Computed values

With DD-r2SCANH, we obtain for GaAl2P3 (I-4m2) (+1% biaxial strain in the (001) plane) a computed VBM–CBM gap of 2.3 eV.